Mn2As2O7 (C2/m), (110) surface, 5.2 Å film | DFT (r2SCAN) (remark: not the ground state) | conduction band minimum below the vacuum level 4.27 eV
ZrSnSe4 (P2/c), sheet, 1 layer | HSE06+D3 | conduction band minimum below the vacuum level 5.37 eV
KCuO2(100) (Cmcm), 4.5 Å thick layer | DFT (r2SCAN) | conduction band minimum below the vacuum level 2.11 eV
NaGaO2 (I-42d), (110) surface, 7.3 Å film | DFT (r2SCAN) | conduction band minimum below the vacuum level 3.00 eV
RbMgCrBr6, film, in (11-20) orientation,, ~10 Å thick, outermost Br replaced by Cl | DFT (PBEsol) | conduction band minimum below the vacuum level 5.30 eV
LuH2Br (R-3m), sheet, 1 layer | BEEF-vdW | conduction band minimum below the vacuum level 3.37 eV
Ti2Te3(100) (C2/m), 12.0 Å thick layer | hybrid DFT (HSE06) (remark: doubtful) | conduction band minimum below the vacuum level 4.22 eV
MgS(100) (P42/mnm), 10.2 Å thick layer | HSE12 | conduction band minimum below the vacuum level 2.66 eV
BaSiF6(11-20) (R-3m), 10.8 Å thick layer | DFT (PBEsol) | conduction band minimum below the vacuum level 1.49 eV
Fr2SnI4, (100) film, about 9 Å thick (on the ordered crystal's own axes), with Br for the outermost I | hybrid DFT (HSE06) | conduction band minimum below the vacuum level 3.02 eV
CaTaNO2(100) (I4/mcm), 5.4 Å thick layer | r2SCAN+D3(BJ) | conduction band minimum below the vacuum level 2.46 eV
Bi2Sb4SeTe8, two-dimensional (2D) nanosheet | DFT (PBEsol) (remark: doubtful) | conduction band minimum below the vacuum level 4.34 eV